Computed values

| Crystal | Symmetry | Case | Functional | Result |
|---|---|---|---|---|
| trigonal Cd2SeTe2Zn | P3m1, No. 156 | Cl dopant on a Se site (next to 3 Cd and 1 Zn), 1 in 6 | r²SCAN | lattice constant a 4.448 Å; lattice constant c 21.81 Å; mean distance from the doped site to its 4 nearest neighbours 2.785 Å; change in volume per atom 1.005 % |
| CoAl6 | Fmmm | - | r²SCAN | density of states within about 0.4 eV of the Fermi level 0.376 states/eV per atom |
| hexagonal AlHf3N2 | P6_3/mmc, No. 194 | neutral antisite Hf on the Al sublattice, 48-atom cell, from the pure elements | PET-OMat-S (machine-learned potential) | formation energy 0.70 eV |
| trigonal CHfSZr | P-3m1, No. 164 | Se dopant on a S site, 1 in 8 | PET-MAD-S 1.6 (machine-learned potential) | substitution energy 0.84 eV |
| Sc6Ru5Ag | Immm | (001) surface, 13.5 Å film | GGA-PBEsol | density of states within about 0.2 eV of the Fermi level 0.710 states/eV per atom |
| MnFeCoNi | I-4m2 | (100) surface, 6.9 Å film | HSE06 | magnetic moment 2.42 μB per atom |
| orthorhombic AlFeMgO4 | Imma, No. 74 | - | PBEsol+U | largest spin moment on one atom 4.215 μB |
| tetragonal Co4Ir3Pt | P4mm, No. 99 | - | GGA-PBEsol | lowest optical phonon at the zone centre (negative if imaginary) 65.27 cm⁻¹ |